Calculated properties

compound & symmetry & theory & result \\
\hline
triclinic C$_{36}$H$_{34}$O$_{2}$ & P$\bar{1}$, triclinic & r²SCAN+rVV10 & elastic stiffness C44 17.8 GPa; elastic stiffness C55 5.8 GPa; elastic stiffness C66 7.3 GPa; elastic stiffness C14 3.2 GPa; elastic stiffness C15 -0.1 GPa; elastic stiffness C16 0.7 GPa \\
trigonal Rb$_{3}$Y(AsO$_{4}$)$_{2}$ & P$\bar{3}$m1, trigonal & DFT-r2SCAN & atomic volume 17.3 Å³/atom \\